DFT results

Compound	Space group	Case	Method	Remark	Step binding energy (most stable step site vs. most stable terrace site, positive if the step is favored) [eV]	Step energy change Δβ per unit length (Si moved from terrace to step) [meV/Å]	log10 of the step-to-terrace site occupancy ratio (most stable site of each, dilute Boltzmann estimate at 25 °C)	log10 of the step-to-terrace site occupancy ratio (most stable site of each, dilute Boltzmann estimate at 200 °C)	log10 of the step-to-terrace site occupancy ratio (most stable site of each, dilute Boltzmann estimate at 400 °C)
Ir	Fm-3m	Si impurity on the (111) surface, unreconstructed stepped (332) surface with 12.5 Å wide terraces separated by close-packed, {111}-microfaceted B steps, one Si every 8.1 Å along the step direction	RPBE on rescaled PBEsol geometries	the same calculation in r2SCAN+rVV10 missed its lab check	0.60	-73	10.2	6.4	4.5